compound; symmetry; system; theory; remark; result
Fe2Ni; Cmcm; -; GGA-PBEsol; doubtful: it includes the strain energy of another functional's geometry; ΔEf 0.0 eV/atom
Cu3In5Sn3Sb; Amm2; +1.6% uniaxial strain along [010]; GGA-PBEsol; -; "D(E) averaged from about 0.4 eV below to about 0.4 eV above EF 0.414 states/eV per atom; strain energy 0.525 meV atom⁻¹; σ (uniaxial, tension positive) 0.503 GPa"
Zn2SnGeO6; R3; -0.8% biaxial strain in the (0001) plane; vdW-DF-cx; -; CBM effective mass 0.21 mₑ
Al8NAs4Sb3; P3m1; at 1 GPa; PET-OMat-S (machine-learned potential); -; cell volume per atom 24 Å3/atom
AlWMo2; P2/m; -0.8% biaxial strain in the (100) plane; SCAN; -; calculated band-gap energy 0.0 eV
pyrite-type platinum diphosphide; Pa-3; -; MACE-MPA-0 (machine-learned potential); -; "aggregate compressional wave velocity VP 6.033 km s⁻¹; transverse sound velocity vt of the polycrystalline aggregate 3.462 km s⁻¹; Debye temperature from elastic constants 454.9 K"
Sc2SSeTe; -; two-dimensional crystal; PBE+SOC; doubtful; ionization energy 5.3 eV
SiO2 (silica); P6_222; +2.4% biaxial strain in the (10-10) plane, other dimensions held; GGA-PBEsol; -; "strain energy 14.40 meV atom⁻¹; average in-plane stress (tensile positive) 7.053 GPa"